According to PBE0, Zn_i–Ag_Zn in wurtzite ZnO has an E_bind (> 0 is attractive) for (Ag_Zn–Zn_i)^{•} from Ag_Zn′ + Zn_i^{••} of 2.04 eV.
At the HSE06 hybrid DFT level, V_In–Zn_Ga in InGaZnO4 [P2/m] (ordered alloy) (remark: Zn_Ga–v_In(-4) can rearrange into a lower defect; Zn_Ga–v_In(-4) may not be converged; Zn_Ga–v_In can rearrange into a lower defect) shows an E_bind (> 0 is attractive) for n-type limit, E_F = E_c of -0.96 eV.